Computed values

1. fluorinated α-Al2O3(0001), with 15.3 bridging F per nm², then modified (O replaced by 2 F: 0.7 per nm²), recoil ejection of AlF from the surface, COM kick to AlF along the outward normal, 3 Al-F bonds to slab, group's Al at depth 1.63 Å from topmost atom, A_cell = 1.37 nm², T = 0 K: r2SCAN+rVV10 on r2SCAN geometries (remark: not checked against measurements) E_removal (neutral AlF to infinite separation, unrelaxed) 13.34 eV
2. cubic RuSi [Pm-3m], Au diffusion by exchange with a vacancy, replacing silicon, with a silicon-site vacancy as its partner: RPBE on r2SCAN geometries (remark: not checked against measurements; activation energies built on it missed their lab check) migration barrier in all three dimensions 1.95 eV, maximum saddle-point energy of the dopant-moving jumps, with the lowest dopant–vacancy pair as zero 1.95 eV
3. ZrO2 (amorphous) between the (111) faces of two platinum electrodes, O atom (bonded to 3 Zr at 2.15 to 2.46 Å and 1 Pt at 2.16 Å; 2.2 Å into the amorphous ZrO2 from the electrode's outer plane) in a stack: LAK ΔSCF on r2SCAN geometries (remark: atoms' shifts narrowly missed their lab check; one small model of the interface; the shift's zero is unsure by a few tenths of an eV) O 1s core-level shift with respect to the mean binding energy in a-ZrO2 3–5.5 Å from the metal 0.31 eV
4. lone Ni adatom at a square-microfaceted A step on Ag(111): r2SCAN+rVV10 (remark: functionals disagree on its spin) step attachment energy at the ascending step edge, relative to the terrace (negative if bound to the step) -0.701 eV